Simulation summary

compound & symmetry & system & experimental value & method & remark & result \\
\hline
TaPt$_{7}$ & I4/mmm, tetragonal & - & - & EAM (force field) & - & average volume per atom 15 Å3/atom \\
Fe$_{3}$Rh$_{4}$Si & I4/mmm, tetragonal & - & - & r2SCAN & - & density of electronic states g(E) within roughly 0.4 eV on either side of the Fermi level 0.598 states/eV per atom; highest spin moment of any atom 3.451 Bohr magnetons \\
C16H22Br6F2As2Sn & P-1 & - & - & SevenNet-l3i5+D3(BJ) (machine-learned potential) & - & formation energy per atom -0.3 eV per atom \\
CdTaNi2 & P4/mmm & - & - & AM05 & - & density of electronic states g(E) within roughly 0.2 eV on either side of the Fermi level 0.507 states/eV per atom; average Fermi velocity 3.996 10⁵ m/s \\
ZrSiTe & - & freestanding sheet, uniaxial Δa/a$_{0}$ = +1%, with a the shortest lattice vector & - & PBEsol & - & strain energy per atom 1.090 meV/atom; in-plane uniaxial stress (+ tensile, − compressive) 1.745 N/m \\
Kr & P6$_{3}$/mmc, hexagonal & - & Kr (solid, Fm-3m): exciton binding energy 1.5 eV (single crystal, n=1 Frenkel exciton), refractive index 1.367 (at 589 nm, 67 K) & HSE06+BSE & - & exciton binding energy (lowest direct state) 2.047 eV; photon energy of the first optically allowed exciton resonance 6.600 eV; n$_{BSE}$(589 nm) 1.470 \\
TiNb$_{2}$PtCu$_{6}$ & P4mm, tetragonal & - & - & PBEsol & - & density of electronic states g(E) within roughly 0.2 eV on either side of the Fermi level 0.791 states/eV per atom \\
Mg$_{2}$Nb$_{2}$Sc & I4/mmm, tetragonal & lattice fixed to that of Mg$_{2}$Hf$_{2}$Sc & - & r2SCAN & - & mean nearest-neighbor separation 3.109 Å; average Nb-site bond length (12 nearest neighbors) 3.130 Å \\
Hg2PoTe & P4/mmm & +1% uniaxial strain along [110] & - & HSE06 & without LO-TO splitting & highest Γ-point phonon frequency 101 cm⁻¹ \\
Zr$_{2}$N$_{2}$O & I4/mmm, tetragonal & under biaxial strain of +3% in the (100) plane & - & PBEsol & - & softest optical mode frequency at q = 0 (negative if unstable) 160.7 cm⁻¹; average ε$_{∞}$ 5.942; polarization-averaged long-wavelength refractive index 2.438 \\
C$_{7}$H$_{3}$ClN$_{2}$O$_{2}$ & P$\bar{1}$, triclinic & 4.5 GPa & - & r²SCAN+D3(BJ) & - & maximum first-shell bond length around hydrogen 1.080 Å; ΔV/V -17.70 % \\
La3Ni2S6 & I4/mmm & -2.4% biaxial strain in the (001) plane & - & optB86b-vdW & - & density of electronic states g(E) within roughly 0.4 eV on either side of the Fermi level 0.573 states/eV per atom \\
AuGe$_{4}$ & Ccce, orthorhombic & under biaxial strain of +2.4% in the (010) plane & - & r2SCAN & - & average volume per atom 19 Å3/atom \\
Ni$_{2}$CuAl$_{3}$ & P3m1, trigonal & - & - & PBEsol & - & softest optical mode frequency at q = 0 (negative if unstable) 70.89 cm⁻¹ \\
YMnRuGe2 & I-4m2 & - & - & PBEsol & - & theoretical bandgap energy 0.0 eV \\
Ti$_{3}$Mo$_{2}$Al & P4/mmm, tetragonal & 8 GPa & - & r2SCAN & - & density of electronic states g(E) within roughly 0.2 eV on either side of the Fermi level 0.942 states/eV per atom \\